Calculated properties

1. monoclinic HfO2 (P21/c), Cr on Hf's site, charge +2, spin 1, about C1 symmetry, nucleus: Hf with 7 O at 2.03 to 2.24 Å, 3.08 Å from the atom with the most spin: r²SCAN on HSE06 geometries (remark: hardly checked against measurements for such a metal; a lower, rearranged state exists; the isotropic part lacks core polarization) A_iso(¹⁷⁷Hf) 19.2 MHz, ¹⁷⁷Hf anisotropic hyperfine parameter b (A∥ = a + 2b) 1.06 MHz